According to DD-PBE0 on HSE06 geometries, Au at a substitutional site in diamond-cubic germanium (at the measured lattice, charge -2, spin 1/2, about Cs symmetry, nucleus: Ge with 4 Ge at 2.45 to 2.46 Å, 6.03 Å from the atom with the most spin, mean of 2 alike) (remark: sensitive to the k-mesh; the isotropic part lacks core polarization) has an isotropic ⁷³Ge hyperfine coupling a of -14.5 MHz and an axial ⁷³Ge hyperfine coupling b (A∥ = a + 2b) of -1.83 MHz.
At the HSE06 on r²SCAN+rVV10 geometries level, wurtzite Al0.75Sc0.25N alloyed with Ca at 2.08% of the metal sites and O at 2.08% of the non-metal sites (zero pressure, single Al35Sc12CaN47O SQS realization, lowest switching path found with all atoms free to move independently, 48 f.u.) shows a calculated band gap (at the transition state) of 3.8 eV.
At the HISS level, missing Al atom near the interface of an Al2O3 film on Al0.25Ga0.75N(0001) (in Al0.25Ga0.75N, 0.8 Å from interface 1 (Al0.25Ga0.75N (0001), Ga face, against Al2O3), 3 N + 1 O neighbours) (remark: one site in one model; a metastable level in HSE06; includes a wider rearrangement of the stack; not converged with the cell's size; the same calculation in HSE06 missed its lab check) shows a transition level above valence band of Al0.25Ga0.75N (+2/-1) of 2.13 eV.
According to r2SCAN meta-GGA, an interstitial B atom in quartz (silica) (P3_221) (μ_tot(q = +2) = 1 μB, μ_tot(q = +1) = 0 μB, q = +2 in a metastable atomic configuration) (remark: one charge is never the lowest (negative U); such energies were too low in their lab check) has a vertical emission energy if radiative (electron capture at charge +2) of 3.81 eV and a vertical photoionization energy (hole release from charge +2) of 2.80 eV.
According to RPBE//r²SCAN+rVV10, the etch step *RuCl3 + *Cl → RuCl4(g) (the Ru is an adatom, and takes Cl from the terrace) on Ru(10-10) + 1.1 Cl nm⁻² (terrace) (0.92 nm² supercell) (remark: not checked against measurements; a structure isn't fully relaxed; its electronic state is in doubt; r2SCAN+rVV10's magnetism here may be an artefact; the open-shell product is less sure) has a reaction energy (to the separated products) of 6.01 eV and a desorption energy of the gaseous product of 5.45 eV.
At the r2SCAN meta-GGA level, nickel trialuminide (Pnma) (D0_11 (Fe3C-type), axes ordered c < a < b, relaxed shear in the (110)[001] system) shows a distance between the Al-Al neighbours that the load stretches most (at 12.2% shear strain) of 3.051 Å and a distance between the Al-Al neighbours that the load stretches most (at 13.1% shear strain) of 3.132 Å.
According to HSE06 hybrid DFT, Sr on Hf's site next to Ti on Hf's site in monoclinic HfO2 (P21/c) (in its lowest form at each charge) (remark: the pair may not be bound; the supercell may bias an open shell's anisotropy; not checked against measurements) has a transition level above the valence band top at a hydrostatic volume change of -1.5% (-2/-3) of 4.500 eV, a transition level above the valence band top at a hydrostatic volume change of +1.5% (-2/-3) of 4.357 eV, a transition level above the valence band top at -2% biaxial strain in the (001) plane (-2/-3) of 4.694 eV, a transition level above the valence band top at +2% biaxial strain in the (001) plane (-2/-3) of 4.207 eV, a transition level above the valence band top at -1% strain under uniaxial stress along [100] (-2/-3) of 4.487 eV and a transition level above the valence band top at +1% strain under uniaxial stress along [100] (-2/-3) of 4.360 eV.
According to a mean-field microkinetic model on optB88-vdW//rev-vdW-DF2 (worse than guessing on published processes), thermal ALD Rh on Rh(100), pulse sequence [RhCl(CO)2]2 → Si2H6 (doses: 10 Pa for 2 s then 100 Pa for 10 s, with 5 s purges) (remark: this model missed its lab check; the model has no sink for the precursor's carbon, so any that stays limits growth; some by-products' volatility is assumed; self-limited growth, with solid RhSi favoured) has a net Rh growth per cycle (100 °C) of 22 atoms/nm².
At the DD-PBE0 on HSE06 geometries level, the nitrogen–vacancy centre in diamond (carbon) (charge 0, spin 1/2, about Cs symmetry, nucleus: C with 3 C at 1.49 to 1.51 Å, 2.68 Å from the atom with the most spin) (remark: may be spin-contaminated) shows an isotropic ¹³C hyperfine coupling a of -158 MHz, an axial ¹³C hyperfine coupling b (A∥ = a + 2b) of -49.7 MHz and a net spin on the atom (in its Voronoi cell) of -0.475 electrons.
At the harmonic transition-state theory on r²SCAN+rVV10//rev-vdW-DF2 level, the reaction SiH2Cl2* → SiHCl2* + H* on Si-terminated tetragonal WSi2(112) precovered with 14.5 O per nm² (1.24 nm² cell) (remark: the same calculation in rev-vdW-DF2 missed its lab check on clean surfaces' barriers; the layer has a lower arrangement that the search missed; the barrier may be too high, as the path starts above the reactants' lowest state; the surface itself rearranges; the layer rearranges into a higher form than its reference, and a lower one may exist; may include a further rebuilding of the surface) shows a log10 of the reaction probability per collision from the gas (300 °C, if the layer doesn't block it) of -23.7.
At the LAK + Landauer transport level, Mg at the Σ5 (210)[001] symmetric tilt grain boundary in bcc W (substituting for W, 1.11 solute atoms per nm²) (remark: the same calculation in r2SCAN missed its lab check on pure metals' clean boundaries; may not be converged) shows a specific resistance added to the clean boundary's of 0.18 fΩ m², a specific resistance of 1.77 fΩ m², a mean electron reflection probability of 56.9 % and a Landauer conductance per area of 0.3217 ×10¹⁵ S/m².
At the HSE06 hybrid DFT level, N on O's site near the interface of amorphous Al2O3 on amorphous InGa3Zn2O8 (0.2 Å into the amorphous InGa3Zn2O8 from interface 1, at a site bonded to 1 Al + 1 Ga + 1 Zn) (remark: one site in one model; this method missed its lab check) shows an isotropic N-14 hyperfine coupling of the atom with the most spin (charge state 0) of 28.6 MHz.
At the r²SCAN+rVV10 level, the reaction Sb2(g) → Sb2* (adsorption of a growth species) on clean (110) surface of GaSb (1.58 nm² supercell) (remark: not checked against measurements) shows an adsorption energy (negative if bound) of -2.00 eV.
At the r2SCAN meta-GGA level, cleavage on the (10-10) plane of HfB2 (P6/mmm) (AlB2-type structure, cut between atomic planes 0.91 Å apart, with Hf outermost on one side and B on the other) (remark: r2SCAN probably overstates the clean faces' magnetism) shows a rigid separation energy (at a rigid opening of 0.15 Å) of 0.264 J/m², a rigid separation energy (at a rigid opening of 0.3 Å) of 0.894 J/m², a rigid separation energy (at a rigid opening of 0.45 Å) of 1.708 J/m², a rigid separation energy (at a rigid opening of 0.56 Å) of 2.350 J/m², a rigid separation energy (at a rigid opening of 0.6 Å) of 2.585 J/m² and a rigid separation energy (at a rigid opening of 0.8 Å) of 3.722 J/m².
At the ωB97M-V/SMD//B3LYP-D4 level, the fourth intermediate in the aqueous cleavage of the Si-Sn bond of SiH2(OH)-SnH3 (a cluster model of SiGeSn) by HF2⁻ (3 further explicit waters, etchant at 1 mol/L, associative path; at this point: with the bond broken and a new group on the center) shows an intrinsic atomic orbital charge on the central Si of 1.46 e and an intrinsic atomic orbital charge on the leaving Sn of -0.19 e.
At the ωB97X-D3(BJ) level, the gas-phase ligand exchange TiH3Br + BH3 → TiH4 + BH2Br shows a Ti-Br distance (reacting bond in the first reactant) of 2.31 Å, a Ti-Br Mayer bond order (reacting bond in the first reactant) of 1.13, a Hirshfeld charge on the Ti in the first reactant of 0.49 e, a B-H distance (reacting bond in the second reactant) of 1.20 Å, a B-H Mayer bond order (reacting bond in the second reactant) of 0.98 and a Hirshfeld charge on the B in the second reactant of 0.18 e.
At the RPBE level, a 3-atom bismuth cluster on the bare (001) face of β-Mo2N (lowest-energy isomer identified, without surface reaction) (remark: the same calculation in r2SCAN+rVV10 missed its lab check) shows a binding energy per atom against isolated adatoms (positive if bound) of -0.41 eV, an energy to detach one atom as an isolated adatom of 0.00 eV and a binding energy per atom against free atoms (positive if bound) of 2.98 eV.
At the RPBE//r²SCAN+rVV10 level, the etch step CF4(g) → CF3 (on 1 O and 1 Ti) + F (on 1 Ti), with the surface's Ti-O parted (CF4 breaking its C-F bond) on bare anatase TiO2(001) surface (1.28 nm² supercell) (remark: not checked against measurements; a higher saddle may lie on the way; the saddle covers only a later part of the step; the surface is metastable, as it has a lower form) shows an activation barrier (from the adsorbed state) of 1.62 eV, a transition-state energy (relative to the separated reactants) of 1.89 eV and an overall barrier (largest rise from any state to a later one) of 1.89 eV.
At the r2SCAN meta-GGA level, an In atom (bonded to 6 O at 2.08 to 2.36 Å) (the lower in coupling of 2 such) in amorphous indium gallium oxide with an atomic In:Ga ratio of 2:1 (pristine, quenched model 4) (remark: such values missed their lab check, which had only other elements; a learned potential made the glass) shows a quadrupole coupling C_Q of ¹¹⁵In of -164 MHz and a field-gradient asymmetry η of 0.40.
According to ωB97X-D3(BJ), the gas-phase abstraction Rh(EtCp)(chd) + OH → Rh(cyclo[C(CHCH3)CHCHCHCH])(chd) + H2O (chd: 1,3-cyclohexadiene) has an activation entropy at 298 K and 1 bar (from separated reactants, doublet path) of -131.1 J/(mol K) and a zero-point contribution to the activation enthalpy (from separated reactants, doublet path) of -1.4 kJ/mol.
At the HSE06 ΔSCF on r²SCAN geometries level, Hf on Al's site next to interstitial H in alpha-Al2O3 (R-3c) (charge -2, atom: O with 2 Al at 1.75 to 1.79 Å and 1 Hf at 2.10 Å, 2.1 Å from the defect) (remark: such values missed their lab check) shows a core-level O 1s binding-energy shift (relative to the perfect crystal) of -1.99 eV.
According to r²SCAN on r²SCAN+rVV10 geometries, the reaction Si-O + NH3 → Si-NH2 + H-O of one molecule with one Si-O bond in x = 1.5 composition of a-SiOₓ modeled by Si44O66 (a 1.62 Å bond chosen as representative, in a 150° Si–O–Si bridge, with 3 O and 1 Si on the attacked Si and 2 Si on the leaving O) (remark: the same calculation in r2SCAN+rVV10 missed its lab check on reaction energies; the glass is a bond-switching model; other bonds change too) has a reaction energy (from the free gas and the empty glass, negative if favourable) of 1.39 eV.
According to r2SCAN meta-GGA, a defect pair of Te at a substitutional site and In at a substitutional site in diamond cubic silicon (Fd-3m) (most stable configuration of each charge state) has a transition level above valence band (+1/0) of 0.72 eV, a pressure coefficient of the transition level's height above the valence band (+1/0) of -10 meV/GPa and a pressure coefficient of the transition level's depth below the conduction band (+1/0) of -8 meV/GPa.
At the LDA on r²SCAN+rVV10 geometries level, a shorted capacitor of polar (Pca21) Hf0.5Zr0.5O2 (111) between Ir(111) electrodes (6 cation planes thick, ordered alloy, fcc Ir strained to fit the film, abrupt single-domain model, polarization counted from cubic fluorite, with 1/2 F added for each outermost cation at its top interface) (remark: not checked against measurements) shows a difference between the polarities in the two interfaces' mean electron barrier (polarized up minus down) of 0.00 eV and an energy difference between the polarities (polarized up minus down) of -0.51 J/m².
According to ωB97M-V/SMD//B3LYP-D4 with no outer waters, the aqueous conversion of [NbO(C2H3O2)(OH)2(H2O)2] (distorted octahedral, singlet, ligand bound by 1 carboxyl O) to [NbO(C2H3O2)(OH)2(H2O)] (octahedral, singlet, ligand bound by 2 carboxyl O) (balanced by liquid water; ligand, in any protonation state: acetate) (remark: not checked against measurements) has a standard Gibbs energy change at 25 °C of -8.2 kJ/mol.
At the DD-PBE0 on HSE06 geometries level, a defect pair of Zr on the Al site and S on the N site in wurtzite aluminum nitride (charge 0, spin 1, about C3v symmetry, nucleus: Al with 4 N at 1.83 to 1.91 Å, 3.2 Å from the atom with the most spin, mean of 6 alike) shows a net spin on the atom (in its Voronoi cell) of 0.023 electrons.
At the r²SCAN+rVV10 level, the band of the Hf-O stretch of OH bonded to Hf and In (mixed with the bend of OH bonded to Ga and In; one mode per cell) at the reacting site before the step O-H* + O-HfCl3* → (O)2HfCl2* + HCl (earlier: HfCl4 binds at O-H and loses Cl as HCl) on a-InGaZnO4 with 6.9 surface OH sites per nm² (1.2 nm² surface cell) (remark: not checked against measurements; one small patch, and a learned potential made the glass) shows an infrared intensity (per cell, field normal to the surface) of 4.2 km/mol.
At the HSE06 on r²SCAN+rVV10 geometries level, La-doped polar orthorhombic HfO2 (Pca2₁) with La on 6.25% of cation sites and charge-compensating vacancies on 1.56% of O sites ((001) layer under equibiaxial strain of 0%, one Hf30La2O63 special quasi-random cell, domain-wall-free switching through Pbcm with oxygen displaced across the cation layers) (remark: not checked against measurements) shows a switching barrier of 180.8 meV per formula unit.
At the ωB97M-V//r²SCAN+rVV10 level, the reaction Mn(PEt3)* + 2 Cl* → Mn vacancy + MnCl2(PEt3)(g) at a top Mn atom (originally bonded to 5 Cl) on MnCl2(10-14) (1.58 nm² cell) (remark: not checked against measurements) shows a desorption energy of the etch product of 3.31 eV.
At the rev-vdW-DF2 level, the band of the less bonded S-H stretch of hydrogen-bonded SH2 bonded to Zn (one mode per cell) at the reacting site before the step S-H* + SiMe3(NMe2) → S-SiMe3* + HNMe2 on zinc-blende ZnS(110), with one H2S for each top Zn, a third of them split into SH and H (1.2 nm² cell) shows a mean length of the stretching bonds of 1.377 Å.
According to LAK on r²SCAN geometries, an O atom (bonded to 2 In and 2 Zn; 3.49 Å from the defect) at an O vacancy holding one H (charge -1; as H on metal; the missing O was bonded to 4 In; nearest metals In at 1.8 Å, In at 1.9 Å, In at 2.1 Å, In at 2.8 Å and Ga at 3.7 Å) in amorphous oxide with a metal composition of In:Ga:Zn = 5:1:3 (remark: such values missed their lab check; a learned potential made the glass; it may ionize in a larger cell; metals trap two of the electrons, and in HSE06 such forms are almost never as stable as charge +1) has a quadrupole coupling C_Q of ¹⁷O of -1.32 MHz.
According to PBEsol on r²SCAN+rVV10 geometries, anatase-type TiO2 with 4 substitutional V and 1 vacancy, all on the Ti sublattice, per 16-formula-unit cell (most stable configuration found, fully relaxed cell, C2 symmetry, ideal anatase axes with a ≤ b) (remark: not checked against measurements) has a mean Born effective charge of O along a of -2.99 e, a mean Born effective charge of O along b of -2.99 e and a mean Born effective charge of O along c of -2.64 e.